DFT results

Compound, Space group, System, Method, Result
Y3GeTe2, C2/m, -, r2SCAN+rVV10, Y 4d PDOS per atom integrated over occupied states 2.1; Ge 4s PDOS per atom integrated over occupied states 1.4; occupied Ge 4s band centre relative to EF -8.54 eV; Ge 4p PDOS per atom integrated over occupied states 3.3; occupied Ge 4p band centre relative to EF -2.07 eV; Te 5s PDOS per atom integrated over occupied states 1.6
FeHfB4, Pbam, -, DFT-r2SCAN, density of states at the Fermi level with spin-orbit coupling 0.25 per eV per atom; cohesive energy including spin-orbit coupling 6.51 eV atom⁻¹
BiInTeS2, P21/m, -, r2SCAN shifted to the HSE06 gap with spin–orbit coupling, refractive index extrapolated to infinite wavelength 3.52; high-frequency dielectric constant ε∞ 12.4; refractive index n (λ = 589 nm) 4.45; long-wavelength birefringence 0.212; optical birefringence at 589 nm 0.723; threshold energy for direct absorption of 1 per micrometer 1.60 eV
RuLa2Ca, C2/m, -, DFT-r2SCAN, CIE L* 77; a* value 0.00; b* coordinate in CIELAB colour space 0.00; C* (CIELAB color) 0.00
MnAg2LaCl8, P-1, -, DFT-HSE06, calculated energy band gap 1.5 eV
TiMnTeO6, P-31c, -, r2SCAN+U, E_form -2.1 eV atom⁻¹
Fe5SnP6O24, R3, -, r2SCAN+U, spontaneous magnetization 0.11 T
Sc2V4In3C3, C2/c, -, DFT-r2SCAN, volume 15 Å³/atom
Ca2Ir4SnGe3, P-4m2, 193Ir Mössbauer spectrum, DFT-r2SCAN, average isomer shift relative to Ir metal 0.09 mm/s
Al5FeLa, P4/mmm, -, DFT-r2SCAN, imaginary part of the interband dielectric function at 3 eV 18; imaginary part of the interband dielectric function at 5 eV 8.8
Y5SbS5, C2/m, -, r2SCAN+rVV10, R at λ = 450 nm 21 %; R at λ = 550 nm 15 %; R at λ = 633 nm 7 %; R at λ = 650 nm 6 %
RhBiCa2O6, P21/c, -, DFT-r2SCAN, shear modulus 65.1 GPa; E 170 GPa; Poisson ratio (ν) 0.31; mass density 6.49 g/cm^3; bulk modulus 147 GPa; universal anisotropy index (5G_V/GR + KV/KR − 6) 0.32